r2SCAN on r2SCAN+rVV10 geometries gives an unsupported 6-cation-layer slab model of the rutile (P42/mnm) TiO2 (101) surface (2×1 in-plane cell, 2 excess O bonded as peroxide on each of the two surfaces per 50 Å²) (remark: not checked against measurements; these methods wrongly put other TiO2 phases below rutile) an energy relative to the bulk rutile (P42/mnm) phase and free O2 at 0 K of 373.8 meV per cation.